Computed values

1. amorphous Si2N2O, reaction Si-O + HBr → Si-Br + H-O of one molecule with one Si-O bond, at one 1.63 Å bond picked as typical, with the attacked Si bonded to 2 O and 2 N, and the leaving O to 2 Si at an angle of 135° to the bond, at the transition state: r2SCAN+rVV10 (remark: a learned potential made the glass; the highest of 2 saddles) imaginary wavenumber with the rest of the glass held still 630 cm-1, distance from the attacked Si to the leaving O 1.71 Å, distance from the attacked Si to the molecule's Br 2.27 Å, distance from the molecule's Br to the transferred H 1.49 Å, distance from the leaving O to the transferred H 1.63 Å
2. Si40C44H60 model of a-SiC:H at 42 at% H, reaction Si-CH3 + H2 → Si-H + CH4 of one molecule with one Si-CH3 bond, at one 1.86 Å bond picked as typical, with the attacked Si bonded to 4 C, and the leaving C to 3 H and 1 Si at angles of 107°, 113° and 114° to the bond, at the transition state: r2SCAN+rVV10 (remark: the glass is a bond-switching model; other bonds change too) imaginary wavenumber with the rest of the glass held still 1234 cm-1, distance from the attacked Si to the leaving C 2.19 Å, distance from the attacked Si to the molecule's attacking H 1.71 Å, distance from the molecule's attacking H to the transferred H 1.00 Å, distance from the leaving C to the transferred H 1.40 Å
3. amorphous SiO2 network averaging 1/6 OH group per Si atom (model stoichiometry Si36O75H6), reaction Si-O + HF → Si-F + H-O of one molecule with one Si-O bond, at one typical 1.62 Å bond of the attacked SiO4 unit, leaving O shared by 2 Si with a bond angle of 131°, transition-state values: r2SCAN+rVV10 (remark: the glass is a bond-switching model; the attacked bond doesn't fully break) imaginary wavenumber with the rest of the glass held still 416 cm-1, distance from the attacked Si to the leaving O 1.74 Å, distance from the attacked Si to the molecule's F 2.01 Å, distance from the molecule's F to the transferred H 1.30 Å, distance from the leaving O to the transferred H 1.11 Å
4. amorphous SiOCN network in which 11% of the atoms are hydrogen (simulation cell Si40O40N18C10H14), reaction Si-C + NH3 → Si-NH2 + H-C of one molecule with one Si-C bond, TS structure, single representative site, starting from Si-C length 1.84 Å, attacked Si coordination 1 O + 3 C, leaving C coordination 2 H + 2 Si, angles at C of 105, 109 and 114 deg to the bond: r2SCAN+rVV10 (remark: the glass is a bond-switching model) imaginary wavenumber with the rest of the glass held still 1318 cm-1, distance from the attacked Si to the leaving C 2.55 Å, distance from the attacked Si to the molecule's N 1.83 Å, distance from the molecule's N to the transferred H 1.22 Å, distance from the leaving C to the transferred H 1.43 Å
5. porous organosilicate glass (SiCOH) with two methyl groups to three Si (modelled as Si27C18O45H54), reaction Si-CH3 + NH3 → Si-NH2 + CH4 of one molecule with one Si-CH3 bond, at one 1.83 Å bond picked as typical, with the attacked Si bonded to 3 O and 1 C, and the leaving C to 3 H and 1 Si at angles of 110°, 110° and 112° to the bond, at the transition state: r2SCAN+rVV10 (remark: the glass is a bond-switching model) imaginary wavenumber with the rest of the glass held still 1308 cm-1, distance from the attacked Si to the leaving C 2.25 Å, distance from the attacked Si to the molecule's N 1.84 Å, distance from the molecule's N to the transferred H 1.23 Å, distance from the leaving C to the transferred H 1.47 Å
6. SiOₓ glass (x = 1.75, simulated as Si40O70), reaction Si-O + NH3 → Si-NH2 + H-O of one molecule with one Si-O bond, at one 1.63 Å bond picked as typical, with the attacked Si bonded to 3 O and 1 Si, and the leaving O to 2 Si at an angle of 144° to the bond, at the transition state: r2SCAN+rVV10 (remark: the glass is a bond-switching model) imaginary wavenumber with the rest of the glass held still 325 cm-1, distance from the attacked Si to the leaving O 2.05 Å, distance from the attacked Si to the molecule's N 1.85 Å, distance from the molecule's N to the transferred H 1.65 Å, distance from the leaving O to the transferred H 1.04 Å
7. amorphous SiBCN network in which 8% of the atoms are hydrogen (simulation cell Si28B24N54C8H10), reaction B-C + H2 → B-H + H-C of one molecule with one B-C bond, at one 1.61 Å bond picked as typical, with the attacked B bonded to 2 N and 1 C, and the leaving C to 1 B and 3 Si at angles of 102°, 110° and 132° to the bond, at the transition state: r2SCAN+rVV10 (remark: the glass is a bond-switching model; other bonds change too) imaginary wavenumber with the rest of the glass held still 1079 cm-1, distance from the attacked B to the leaving C 2.00 Å, distance from the attacked B to the molecule's attacking H 1.37 Å, distance from the molecule's attacking H to the transferred H 0.98 Å, distance from the leaving C to the transferred H 1.54 Å
8. hydrogenated amorphous silicon carbonitride (a-SiCN:H, 39 at.% H, Si36N22C28H54 cell), reaction Si-C + CH3OH → Si-OCH3 + H-C of one molecule with one Si-C bond, TS structure, single representative site, starting from Si-C length 1.9 Å, attacked Si coordination 1 N + 3 C, leaving C coordination 1 H + 3 Si, angles at C of 104, 110 and 121 deg to the bond: r2SCAN+rVV10 (remark: the glass is a bond-switching model) imaginary wavenumber with the rest of the glass held still 463 cm-1, distance from the attacked Si to the leaving C 2.26 Å, distance from the attacked Si to the molecule's O 1.84 Å, distance from the molecule's O to the transferred H 1.46 Å, distance from the leaving C to the transferred H 1.21 Å